First-principles data

[GGA-PBEsol] NaAg2PS4 in I-42m: electron effective mass m* = 0.24 m₀
[GGA-PBEsol] MgTa2O6 (magnesium tantalum oxide) in P4_2/mnm, #136, Ru dopant on a Ta site (Ru_Ta), on 1 of 8 sublattice sites: substitutional energy = 7.5 eV
[r2SCAN+SOC] RbSrCl3 (rubidium strontium chloride) in Pnma, #62, (001)-oriented surface, 7.6 Å thick film: EA = 1.7 eV
[GGA-PBEsol] BaPdAlSi2 (barium palladium aluminum silicide) in I-4m2, #119, (100)-oriented surface, 4.3 Å thick film: N(E) within ~0.2 eV of E_F = 0.314 states/eV per atom
[PBEsol+SOC] Ca-Nb-Ir-Al compound CaNbIr2Al in F222, #22: N(E) within ~0.4 eV of E_F = 0.683 states/eV per atom
[r²SCAN] Mg-La-Au-In compound Mg3La3Au2In in P31m, #157, Al dopant on a Mg site (Al_Mg), on 1 of 9 sublattice sites: N(E) within ~0.4 eV of E_F = 0.675 states/eV per atom
[HSE] MgHg2Te3 in Cc, (010) surface, 6.9 Å film: mean nearest-neighbor separation = 2.768 Å, slab thickness between the outermost nuclei = 5.005 Å, shortest nearest-neighbor distance = 2.749 Å
[MACE-MPA-0 (machine-learned potential)] BaOsCoO6 (barium osmium cobalt oxide) in P312, #149: lowest Γ-point phonon frequency excluding acoustic modes (imaginary reported as negative) = 80.45 cm-1
[GGA-PBEsol] Co6 Ge2 Si1 in P-62m, #189: N(E) within ~0.4 eV of E_F = 1.261 states/eV per atom, spin polarization ratio near the Fermi energy = -50.46 %, maximum site-projected spin moment = 0.938 μB
[r²SCAN] Ba-Ca-Zn compound BaCaZn in I4mm, #107: E_form = -0.1 eV per atom
[rVV10] V3B2 (vanadium boride) in P4/mbm, #127, Pb dopant on a vanadium site (Pb_V) (6-fold site), on 1 of 18 sublattice sites (remark: doubtful: it includes the strain energy of another functional's geometry): substitutional energy = 7.2 eV
[PET-OMAD-S+D3(BJ) (machine-learned potential)] AuBiTe3 (gold bismuth telluride) in Cmc2_1, #36: Γ-point frequency of the computational cell's topmost phonon branch = 166.9 cm-1